DFT results

## BaLi₂Si (space group Pmmn), crystal structure from r2SCAN, cell edges a, c, b in order of increasing length
LAK results
remark: its Fermi surface is small, so slight doping could change this greatly
Fermi velocity averaged over the Fermi surface: 2.13 ×10⁵ m/s

## one Pb adatom on freestanding monolayer h-BN with a ring vacancy of six atoms whose 6 edge atoms each bear one H, adsorbed state, relaxed
r2SCAN+rVV10 results
QTAIM charge of Pb: 0.03 e
Hirshfeld moment on Pb: 1.67 μ_B
total magnetic moment: 2 μ_B
d_min(Pb–N): 2.67 angstrom

## the aqueous cleavage of the Si-Si bond of Si(OH)3-SiH3 (a cluster model of silicon) by HCl, 3 further explicit waters, etchant at 1 mol/L, its parts already together, direct path with no adduct
B3LYP-D4/C-PCM results
remark: this method missed its lab check
Gibbs free energy increase at 25 °C between the two points that define the ωB97M-V barrier: 139.0 kJ mol⁻¹

## 4H-SiC (space group P63mc), F on C's site next to P on C's site, in its lowest form at each charge
DFT-HSE06 results
remark: not checked against measurements
change in defect formation energy at -1.5% volumetric strain under hydrostatic deformation, charge state 0: 368 meV
change in defect formation energy at +1.5% volumetric strain under hydrostatic deformation, charge state 0: -366 meV
formation enthalpy change of the defect in charge state 0 with -2% equibiaxial strain in the (001) plane: 290 meV
formation enthalpy change of the defect in charge state 0 with +2% equibiaxial strain in the (001) plane: -374 meV
E_form(ε = -1%) − E_form(ε = 0), uniaxial σ ∥ [100], q = 0, lowest-energy orientation: -19 meV
E_form(ε = +1%) − E_form(ε = 0), uniaxial σ ∥ [100], q = 0, lowest-energy orientation: -181 meV

## amorphous indium gallium oxide with an atomic In:Ga ratio of 1:1, O atom (bonded to 2 In and 1 Ga; 3.30 Å from the defect) at an O vacancy (charge 0; the missing O was bonded to 1 In and 2 Ga; nearest metals Ga at 1.6 Å, In at 2.2 Å, Ga at 3.1 Å, Ga at 3.7 Å and In at 3.8 Å)
DFT-r2SCAN results
remark: such values missed their lab check; a learned potential made the glass
C_Q(¹⁷O): 4.81 MHz
quadrupolar asymmetry parameter ηQ: 0.45

## a free-standing (001) film of 6 cation layers cut from polar orthorhombic (Pca21) Hf0.5Zr0.5O2, polar axis c, Hf and Zr in alternate planes, with 1 × (F⁻ added on the positive face and O replaced by F on the negative face) per 26 Å² cell
r2SCAN+rVV10 results
remark: not checked against measurements
relaxation of the metal-layer spacing d_1,2 compared with the bulk crystal (first layer on the positive side of the polarization): -5.5 %
relaxation of the metal-layer spacing d_2,3 compared with the bulk crystal (first layer on the positive side of the polarization): -0.7 %
relaxation of the metal-layer spacing d_3,4 compared with the bulk crystal (first layer on the positive side of the polarization): -0.7 %
relaxation of the metal-layer spacing d_4,5 compared with the bulk crystal (first layer on the positive side of the polarization): 0.5 %
relaxation of the metal-layer spacing d_5,6 compared with the bulk crystal (first layer on the positive side of the polarization): -1.0 %

## amorphous In-Ga-Zn-O (In:Ga:Zn = 4:2:3), Zn atom (bonded to 4 O; 2.95 Å from the defect) at interstitial H (charge -1; as H on metal; nearest metals Zn at 1.8 Å, In at 1.9 Å, Zn at 3.0 Å, Zn at 3.1 Å and In at 3.2 Å)
DFT-r2SCAN results
remark: such values missed their lab check; a learned potential made the glass; usually not the lowest form at this charge
⁶⁷Zn C_Q: -20.4 MHz
quadrupolar asymmetry parameter ηQ: 0.18

## gas-phase reaction WOCl4(NHMe2) → WOCl4 + HNMe2
a collision-limit estimate on CCSD(T)//PBE0-D3(BJ) results
remark: not checked against measurements
upper bound on log10(k∞/s⁻¹) at 200 °C: 6.8
upper bound on log10(k∞/s⁻¹) at 300 °C: 8.8
upper bound on log10(k∞/s⁻¹) at 400 °C: 10.3

## H-adsorbed InP(110) (θ = 1.4 H/nm², initially adsorbate-free surface), reaction 1/2 H2(g) → H(surface), A = 1.47 nm² per surface cell
rev-vdW-DF2//r2SCAN+rVV10 results
remark: r2SCAN+rVV10 missed its lab check on metals
avg. reaction energy, zero to current coverage: -0.22 eV

## indium gallium zinc oxide (space group P2/m), P substituting for O, cation-ordered structure, O site coordinated by 2 Ga + 2 Zn, average distance 2.03 Å, total magnetic moment 0 μB for q = +1 and 1 μB for q = 0, metastable configuration for q = +1
DFT-r2SCAN results
remark: one charge is never the lowest (negative U); one vibration describes it poorly; such values missed their lab check
mean number of phonons emitted (Huang–Rhys factor) on relaxing in charge state +1 from the charge 0 geometry: 30
effective phonon frequency ħΩ for charge state +1 in the +1/0 configuration coordinate diagram: 29 meV
effective phonon frequency ħΩ for charge state 0 in the +1/0 configuration coordinate diagram: 19 meV

## gas-phase reaction [Mg(OSiMe3)2]2 → 2 Mg(OSiMe3)2
a collision-limit estimate on r2SCAN-D4//PBE0-D3(BJ) results
remark: not checked against measurements
upper bound on log10(k∞/s⁻¹) at 200 °C: -10.2
upper bound on log10(k∞/s⁻¹) at 300 °C: -4.8
upper bound on log10(k∞/s⁻¹) at 400 °C: -1.0

## electron-attachment-induced fragmentation of vapor-phase SiHClBrI into SiClBrI⁻ and neutral H
B2GP-PLYP-D3(BJ)//ωB97X-D3(BJ) results
remark: not checked against measurements
0 K thermochemical threshold energy: 0.56 eV

## intermediate in the aqueous oxidation of the Ge-Ge bond of Ge(OH)3-GeH3 (a cluster model of germanium) by peracetic acid, 3 further explicit waters, etchant at 1 mol/L, multistep oxidation; at this point: adduct
ωB97M-V/SMD//B3LYP-D4 results
Ge-Ge WBO (bond to leaving group): 0.88
intrinsic atomic orbital (IAO) charge on the Ge center: 1.33 e
IAO partial charge of the leaving germanium atom: 0.24 e

## bare NiAl (110) substrate, C atom (bonded to 3 H and C; one of 2 alike) of intact adsorbed SiH3(NEt2), at a coverage of 1.08/nm²
PBEsol ΔSCF on r2SCAN+rVV10 geometries results
remark: its lab check passed, but had no case like this; the hole is probably overscreened in this small cell
C 1s core-level binding energy (CLBE, Fermi-level reference, aligned to one measured peak): 285.02 eV

## hydroxylated wurtzite ZnO(0001) (5.6 bridging OH/nm²), reaction O-H* + HfCl4 → O-HfCl3* + HCl, slab cell with a surface area of 1.08 nm²
ωB97M-V//r2SCAN+rVV10 results
remark: not checked against measurements; other bonds change too; the polar slab has an unscreened field
adsorbed-product state energy with respect to the isolated reactants: -2.87 eV
E(separated products) − E(separated reactants): -2.24 eV
by-product desorption energy: 0.63 eV

## gas-phase reaction AlF(OH)2 → AlF(OH) + OH
CCSD(T)//PBE0-D3(BJ) results
remark: not checked against measurements
bond dissociation energy at 298 K (as an enthalpy): 537.7 kJ mol⁻¹

## clean (1̄11)-oriented monoclinic HfO₂ surface, Si atom (in C4H12NSi; bonded to N and 2 C, and to O of the surface) of reacted SiMe2(NMe2)2 (split into C4H12NSi (on Hf and O) and C2H6N (on Hf)), at a coverage of 0.76/nm²
r2SCAN ΔSCF on r2SCAN+rVV10 geometries results
remark: not checked against measurements; other products may be lower
Si 2p3/2 core-level shift (CLS) referenced to Si with 2 N and 2 C bonded neighbours in an isolated SiMe2(NMe2)2 molecule: 0.84 eV
initial-state part of the Si 2p3/2 shift (relative to Si bonded to 2 N and 2 C in gaseous SiMe2(NMe2)2): 1.80 eV
final-state (screening) part of the Si 2p3/2 shift (relative to Si bonded to 2 N and 2 C in gaseous SiMe2(NMe2)2): -0.96 eV

## H₂F₃⁻-induced Si–Si cleavage of Si(OH)₃-SiH₃ in water (cluster model for Si), 3 additional explicit water molecules, 1 M etchant, associative mechanism
B3LYP-D4/C-PCM results
remark: this method missed its lab check
Gibbs free energy increase at 25 °C between the two points that define the ωB97M-V barrier: 53.4 kJ mol⁻¹

## the gas-phase dissociative ionization e⁻ + Rh(NH2)(OAc)2 → Rh(NH2)(OAc)⁺ + OAc + 2 e⁻
r2SCAN-D4//ωB97X-D3(BJ) results
remark: not checked against measurements
0 K thermochemical threshold energy: 10.94 eV

## Rh(acac)(cod) adsorbed on Rh(211) precovered with 11.2 H per nm², 1.78 nm² cell, acac: acetylacetonate, cod: 1,5-cyclooctadiene
rev-vdW-DF2 results
d_min(Rh_ads-Rh_surf): 3.04 angstrom
shortest C–Rh bond length between adsorbate and surface: 2.15 angstrom
shortest O–Rh bond length between adsorbate and surface: 2.07 angstrom
max. C-C bond length (adsorbate): 1.54 angstrom
longest Rh–O bond in the adsorbed species: 2.14 angstrom
longest C–O bond in the adsorbed species: 1.37 angstrom

## a-In-Ga-Zn-O (In:Ga:Zn = 2:1:3) containing an H_i defect, 162-atom supercell, sample 7
HSE06 (relaxed in HSE06) + transition-state theory with r2SCAN prefactors results
remark: a learned potential made the glass; the activation energy is too high, to judge by measurements
Arrhenius activation energy of the defect diffusivity (q = +1, 100–400 °C): 1.24 eV
log10 of the diffusion prefactor in cm²/s (charge +1, 100 to 400 °C): -1.4

## reaction Ru(Me-amd)2(CO)2* → Ru(Me-amd)(CO)2* + Me-amd* on Ru(0001) precovered with 5.0 H per nm², 1.59 nm² cell, Me-amd: N,N'-dimethylacetamidinate
optB88-vdW//rev-vdW-DF2 results
remark: the same calculation in rev-vdW-DF2 missed its lab check on clean surfaces' barriers; the search may have missed a lower arrangement of the layer; DFT didn't follow the whole path; the clean surface's value is doubtful
change in apparent activation energy relative to the clean surface, both measured from the gas phase: 0.04 eV

## ion-pair production in the gas phase (e + AlCl₂(OH) → AlCl(OH)⁺ + Cl⁻ + e)
ωB97M-V//ωB97X-D3(BJ) results
remark: not checked against measurements
0 K thermochemical threshold energy: 8.96 eV

## clean tungsten (110) surface, reaction [CH3O3S]* + Hf(NMe2)4 → NMe2* + [CH3O3S]Hf(NMe2)3* (Hf(NMe2)4 = tetrakis(dimethylamido)hafnium) at a full inhibitor layer of methanesulfonic acid (bound by MeSO3H → CH3SO3* + ½ H2; 6.1 per nm²), less one molecule per cell,, slab cell with a surface area of 1.48 nm²
r2SCAN+rVV10 results
remark: an unconfirmed saddle
atoms-in-molecules (AIM) charge of the reacting W atom at the transition state: 0.26 e
atoms-in-molecules (AIM) charge of the reacting O atom at the transition state: -1.41 e
atoms-in-molecules (AIM) charge of the reacting Hf atom at the transition state: 2.54 e
atoms-in-molecules (AIM) charge of the reacting N atom at the transition state: -1.15 e